At the rev-vdW-DF2 level, Bi3SbS2Se2Te2 in Pm, monoclinic shows an energy of mixing from Sb2SSeTe and Bi2SSeTe in the P21/m structure of 6.772 meV/atom. At the HSE06 hybrid DFT level, the (100) surface of Pt3CoFe4 in I4/mmm, tetragonal (9.4 Å thick layer) (remark: doubtful: the cells may be in different spin or electronic states, so their differences needn't come from the stated change) shows a magnetic moment of 2.1 μB per atom. According to HSE06 hybrid DFT, Mn substituting for Mo in MoAl5 in P6322 (25% Mn) has a density of states within about 0.4 eV of the Fermi level of 0.171 states/eV per atom. According to HSE06 hybrid DFT, the (110) surface of Cu2ScMg in Fm-3m, cubic (8.9 Å thick layer) has a work function of 3.5 eV. At the HSE06+D3(BJ) level, a 2D slab of Zr2SSeTe2 in Pm, monoclinic (3L) (remark: doubtful) shows an electron affinity of 4.8 eV. According to DFT (PBEsol), In2Al2GaP3S3 in Pmm2 has a volume of 23 Å³ per atom. At the DFT-LDA level, ZnCu6Ni in P4/mmm, tetragonal shows a density of states within about 0.4 eV of the Fermi level of 0.357 states/eV per atom. At the HISS level, the (010) surface of Cr2MnAg2S6 in C2/m, monoclinic (10.2 Å thick layer) shows a largest spin moment on one atom of 3.678 μB. At the PET-OMAD-S (machine-learned potential) level, Cd4ZnHgS6 in Cm shows a formation energy of -0.6 eV per atom. According to r2SCAN meta-GGA, the (11-20) surface of VMnTlCl6 in P312, trigonal (9.5 Å thick layer) has a magnetic moment of 0.8 μB per atom. At the r2SCAN meta-GGA level, the (110) surface of Ti2GeO6 in C2/c, monoclinic (7.7 Å thick layer) (remark: doubtful: it includes the strain energy of another functional's geometry) shows a surface energy of 0.3 J/m². According to r2SCAN meta-GGA, Al4GaInP2As4 in C2/m, monoclinic has a density of states within about 0.4 eV of the Fermi level of 0.353 states/eV per atom and an energy of mixing from GaAl2PAs2 and InAl2PAs2 in the Immm structure of 0.076 meV/atom. At the HISS+SOC level, W2Re3Ta2 in Cm, monoclinic shows a density of states within about 0.4 eV of the Fermi level of 0.376 states/eV per atom. At the HSE06 hybrid DFT level, neutral sulfur on the selenium site in ordered ScSe0.25S0.75 in Cmmm, orthorhombic (32-atom supercell) shows a density of states within about 0.4 eV of the Fermi level of 0.398 states/eV per atom. At the HSE06 hybrid DFT level, Ca2Sr2Si3GeN4 in Pm, monoclinic shows a calculated band gap of 0.0 eV. According to optB88-vdW, a neutral Ti vacancy (site 3 of 3) in ZrTi5C6 in P-3m1 (48-atom cell, from the pure elements) (remark: doubtful: it includes the strain energy of another functional's geometry) has a formation energy of 9.0 eV.